Calculated properties

Formula, Space group, Functional, Remark, Result
AgIrO₈S₂, C2/m, DFT-r2SCAN, -, "mh* along b 1.2 m0; m*h,∥c 4.5 m0"
Ge₆La₄Mg₇, C2/m, DFT-r2SCAN, "metallic, and in good metals electrons carry most of the heat", B/G 1.35; longitudinal acoustic velocity 5.05 km s⁻¹; vt 3.08 km s⁻¹; Debye sound velocity vD 3.40 km s⁻¹; ΘD 352 K; κ_min 0.75 W/(m·K)